Calculations on the (101) face of KSrCu2Te4 (No. 107) with r2SCAN+rVV10 yield a γ_surf of 0.44 J/m^2.
With DFT-r2SCAN, we obtain for the (010) face of MgB2C2 (No. 58) (remark: may be polar) a γ_surf of 1.82 J/m^2.
Calculations on the (110) face of Ag3HfTe4 (No. 215) with DFT-r2SCAN yield a γ_surf of 0.38 J/m^2.
With DFT-r2SCAN, we obtain for the (20-21) face of CrCo3 (No. 187) a γ_surf of 2.22 J/m^2.
With DFT-r2SCAN, we obtain for the (0001) face of Ho6BiO12 (No. 148) a γ_surf of 0.93 J/m^2.
With DFT-r2SCAN, we obtain for the (110) face of HoY7O12 (No. 24) a γ_surf of 1.36 J/m^2.
Calculations on the (010) face of Ca4YO(BO3)3 (No. 8) with DFT-r2SCAN yield a γ_surf of 2.22 J/m^2.
With DFT-r2SCAN, we obtain for the (30-31) face of LuNi5 (No. 191) a γ_surf of 2.20 J/m^2.
Calculations on the (10-17) face of Pt3ZnB (No. 166) with DFT-r2SCAN yield a γ_surf of 1.55 J/m^2.
Calculations on the (121) surface of HoAlO3 (Pnma) with DFT-r2SCAN yield a γ_surf of 1.72 J/m^2.
With r2SCAN+rVV10, we obtain for the (110) surface of CBr3F (Pnma) a γ_surf of 0.11 J/m^2.
Calculations on the (2-1-13) face of SmAg3Se3 (No. 148) with DFT-r2SCAN yield a γ_surf of 0.31 J/m^2.
With DFT-r2SCAN, we obtain for the (10-11) face of Ba3P2S8 (No. 164) a γ_surf of 0.27 J/m^2.
With DFT-r2SCAN, we obtain for the (0001) face of Hf2ZnN (No. 194) a γ_surf of 1.88 J/m^2.
Calculations on the (010) surface of TiNb4Mo3 (Pmmm) with DFT-r2SCAN yield a γ_surf of 2.53 J/m^2.
Calculations on the (121) face of Sr2GaTaO6 (No. 87) with DFT-r2SCAN yield a γ_surf of 1.31 J/m^2.
With r2SCAN+rVV10, we obtain for the (100) face of Sc3BiO (No. 221) a γ_surf of 0.87 J/m^2.
With DFT-r2SCAN, we obtain for the (111) face of Ba3Ca2Si2N6 (No. 15) a γ_surf of 0.98 J/m^2.
With DFT-r2SCAN, we obtain for the (20-21) face of CaCu5-type LaCu5 a γ_surf of 1.30 J/m^2.
Calculations on the (100) face of Fe13Rh3 (No. 123) with DFT-r2SCAN yield a γ_surf of 2.56 J/m^2.
Calculations on the (11-1) face of Ba2CaUO6 (No. 14) with DFT-r2SCAN yield a γ_surf of 0.92 J/m^2.
Calculations on the (012) surface of Y4AsS2 (Cmcm) with DFT-r2SCAN yield a γ_surf of 0.87 J/m^2.
With DFT-r2SCAN, we obtain for the (01-2) face of CuCd3InS5 (No. 1) (remark: may be polar) a γ_surf of 0.43 J/m^2.
With r2SCAN+rVV10, we obtain for the (021) surface of KBa2O (Cmme) a γ_surf of 0.23 J/m^2.
Calculations on the (310) surface of Zr3Al2N (P4132) with DFT-r2SCAN yield a γ_surf of 1.91 J/m^2.
Calculations on the (221) face of SmNbB4 (No. 65) with DFT-r2SCAN yield a γ_surf of 2.19 J/m^2.
Calculations on the (100) surface of SrMg4Ni (Pmma) (no spin) with DFT-r2SCAN yield a γ_surf of 0.82 J/m^2.
Calculations on the (110) surface of La2ZnO4 (Cmce) with DFT-r2SCAN yield a γ_surf of 0.99 J/m^2.
With DFT-r2SCAN, we obtain for the (331) face of HfMnCo4 (No. 216) a γ_surf of 2.59 J/m^2.
Calculations on the (100) face of CaRhAl (No. 57) with DFT-r2SCAN yield a γ_surf of 0.76 J/m^2.
Calculations on the (110) face of MgSb2 (No. 98) with DFT-r2SCAN (remark: may be polar) yield a γ_surf of 0.55 J/m^2.
Calculations on the (011) face of La3Mg7In4 (No. 71) with r2SCAN+rVV10 yield a γ_surf of 0.97 J/m^2.